Calculations on an O vacancy (charge +2; at the interface; nearest its centre are O at 1.9 Å, O at 2.0 Å and O at 2.3 Å) in a stack of a-HfO2 on a-In2O3 with PBEsol on HSE06 geometries (remark: atoms' shifts narrowly missed their lab check; one small model of the interface; includes a wider rearrangement of the stack) yield a defect-induced In 3d BE shift in the initial-state approximation (one atom, 2.6 Å from the defect center) of 0.41 eV, a defect-induced O 1s BE shift in the initial-state approximation (one atom, 2.9 Å from the defect center) of 0.23 eV, a defect-induced O 1s BE shift in the initial-state approximation (one atom, 3.0 Å from the defect center) of 0.30 eV, a defect-induced O 1s BE shift in the initial-state approximation (one atom, 3.1 Å from the defect center) of 0.56 eV, a change in O 1s binding energy on introducing the defect (initial-state model, single-atom value, 3rd highest among 3 kinds of site 3.3 Å from the defect centre) of 0.20 eV and an initial-state O 1s core-electron binding energy shift (ΔCEBE) induced by the defect on one atom lying 3.3 Å from its centre, the 2nd of 3 classes at that radius from highest to lowest value of 0.28 eV.